Computed values

strontium zinc telluride SrZnTe2 in P42/mmc, #131 | r2SCAN meta-GGA | density 5.45 g/cc | E_hull (compound itself excluded from the hull) 183 meV/atom | cohesive energy 3.07 eV per atom